{"formula": "YHfCoNi", "sg": "Pmc21", "case": "+0.8% uniaxial strain along [100]", "xc": "PET-MAD-S 1.6 (machine-learned potential)", "average volume per atom [Å3/atom]": 17.6}
{"formula": "ordered Ba0.5Ca0.5Mg2P2", "sg": "P2/m", "xc": "GGA-PBEsol", "reciprocal of the direction-averaged inverse hole effective mass [m_0]": 0.343}